Calculated properties

| crystal | space group | case | method | remark | directional harmonic mean hole mass ⟨1/mh*⟩⁻¹ [mₑ] |
|---|---|---|---|---|---|
| orthorhombic Se3TeW2 | Imm2 | ε_biax = -0.5% in the (010) plane | PBE+D3(BJ) | doubtful | 0.571 |